DFT (r2SCAN) gives an O atom (bonded to 1 In and 2 Ga; 3.19 Å from the defect) at an O vacancy (charge 0; the missing O was bonded to 1 In, 1 Ga and 2 Zn; nearest metals In at 1.6 Å, Zn at 1.8 Å, Ga at 2.3 Å, Zn at 2.8 Å and Ga at 3.4 Å) in a-InGaZnO4 model prepared by cooling at 270 K/ps (remark: such values missed their lab check; a learned potential made the glass) a ¹⁷O QCC (C_Q) of 4.69 MHz and a quadrupolar asymmetry of 0.63.